SCAN gives TiVO4 [Pnc2] a D(E) averaged from about 0.4 eV below to about 0.4 eV above EF of 0.226 states/eV per atom, a spin polarization ratio near the Fermi energy of 99.73 % and a maximum site-projected spin moment of 1.012 Bohr magnetons.
DFT (r2SCAN) gives a two-dimensional structure of Mo1 Te2 an E_vac − E_CBM of 3.83 eV.
MS2 gives a sheet of HfSTe (two layers, parallel, Te over Hf) (remark: doubtful) a WF of 4.90 eV.
PET-OMAD-S (machine-learned potential) predicts that C1 Nb1 S1 Ta1 [Imm2] has a heat of formation of -0.76 eV/atom.